Calculated properties

r²SCAN predicts that a Ti dopant on a W site in WN (#186) (25% Ti doping) has a N(E) within ~0.4 eV of EF of 0.488 states/eV per atom. GGA-PBE predicts that Co substituting for Cu in CuAl5 (Cmmm) (1 in 6) has a N(E) within ~0.4 eV of EF of 0.379 states/eV per atom. GGA-PBE gives an In dopant on an Ir site in IrPtSi2 (#11) (1/8 substitution) a N(E) within ~0.4 eV of EF of 0.216 states/eV per atom. PBE+D3(BJ) predicts that TaWSe4 (#12) (remark: doubtful) has a N(E) within ~0.4 eV of EF of 0.450 states/eV per atom. GGA-PBE gives PtPdGe2 (#31) a N(E) within ~0.4 eV of EF of 0.297 states/eV per atom. MS2 gives As substituting for Se in 1T-TiSe2 (P-3m1) (25% As) a N(E) within ~0.4 eV of EF of 0.404 states/eV per atom. r²SCAN predicts that Au substituting for Pt (6-fold site) in Pt2HgSe3 (P-3m1) (8.33% Au) has a N(E) within ~0.4 eV of EF of 0.178 states/eV per atom. r2SCAN+rVV10 predicts that NbTi3O8 (#65) has a N(E) within ~0.4 eV of EF of 0.498 states/eV per atom. AM05 gives a neutral missing N atom (site 2 of 2) in Hf4N3 (#139) (35-atom simulation cell) a N(E) within ~0.4 eV of EF of 0.488 states/eV per atom. GGA-PBE predicts that Mo substituting for Hf in HfTi3 (P4/mmm) (1 in 8) has a N(E) within ~0.4 eV of EF of 1.675 states/eV per atom. GGA-PBEsol gives ZrN (P63/mmc) a N(E) within ~0.4 eV of EF of 0.261 states/eV per atom. GGA-PBEsol gives a Zn dopant on a Pt site in L12 NiPt3 (#221) (4.17% Zn doping) a N(E) within ~0.4 eV of EF of 1.399 states/eV per atom, a spin polarisation near the Fermi level of -27.55 % and a largest local magnetic moment (spin contribution) of 0.676 μB. GGA-PBE gives a bct Sn(100) slab (#139) (slab thickness = 7.9 Å) (remark: doubtful) a N(E) within ~0.4 eV of EF of 0.702 states/eV per atom. GGA-PBEsol predicts that CuRh2Se4 (#141) has a N(E) within ~0.4 eV of EF of 0.442 states/eV per atom. DFT-LDA gives V4C3N (#221) a N(E) within ~0.4 eV of EF of 0.605 states/eV per atom. r2SCAN+SOC gives Mo3GeSi5 (Fmm2) a N(E) within ~0.4 eV of EF of 0.103 states/eV per atom. GGA-PBEsol gives the neutral Cu interstitial in Si7C (#215) (32-atom simulation cell) a N(E) within ~0.4 eV of EF of 0.216 states/eV per atom. r2SCAN+SOC gives ZrTi2N3 (#139) a N(E) within ~0.4 eV of EF of 0.395 states/eV per atom. GGA-PBE gives a neutral missing Hf atom in TiHfCN (#160) (28-atom simulation cell) a N(E) within ~0.4 eV of EF of 0.203 states/eV per atom. GGA-PBEsol gives C2Si3 (#8) a N(E) within ~0.4 eV of EF of 0.123 states/eV per atom. SCAN gives H substituting for N (site 1 of 2) in Hf2CN (P2/m) (1 in 6) a N(E) within ~0.4 eV of EF of 0.213 states/eV per atom. WC gives K (#229) a N(E) within ~0.4 eV of EF of 0.766 states/eV per atom. r²SCAN predicts that a Pt dopant on a Ru site in MgRuSn4 (#140) (1/4 substitution) (remark: doubtful) has a N(E) within ~0.4 eV of EF of 0.332 states/eV per atom. PBE+D3(BJ) predicts that a Sb dopant on a Mo site (site 2 of 2) in NbWMo2S8 (#156) (1/6 substitution) has a N(E) within ~0.4 eV of EF of 0.269 states/eV per atom. rev-vdW-DF2 predicts that a neutral Se vacancy (next to 3 Hf) in WHfS2Se2 (P3m1) (24-atom cell) has a N(E) within ~0.4 eV of EF of 0.259 states/eV per atom. r²SCAN predicts that a Ga dopant on a Pt site (site 2 of 3) in WMoPt3Al7 (#149) (16.7% Ga doping) has a N(E) within ~0.4 eV of EF of 0.439 states/eV per atom. r2SCAN+SOC gives OsPt4 (#166) a N(E) within ~0.4 eV of EF of 1.070 states/eV per atom. GGA-PBE gives an Al dopant on a Si site (3-fold site) in Ni7Si4 (#187) (8.33% Al doping) (remark: doubtful: the average over energy may be far from the value at the Fermi level itself, and can even change the other way) a N(E) within ~0.4 eV of EF of 0.514 states/eV per atom. PW91 gives La substituting for Y in Be2YTaSi2 (P-3m1) (1 in 4) a N(E) within ~0.4 eV of EF of 0.230 states/eV per atom. DFT-LDA gives Ti3Al2N5 (#12) a N(E) within ~0.4 eV of EF of 0.326 states/eV per atom. rev-vdW-DF2 gives an As dopant on a S site (next to 3 Mo) in TaMoS2Te2 (#156) (1/8 substitution) (remark: doubtful: the cells may differ in a second way, such as a distortion that only some of them made, so their differences needn't come from the stated change) a N(E) within ~0.4 eV of EF of 0.463 states/eV per atom. r²SCAN predicts that CsCl-type AlRh (remark: doubtful) has a N(E) within ~0.4 eV of EF of 0.265 states/eV per atom.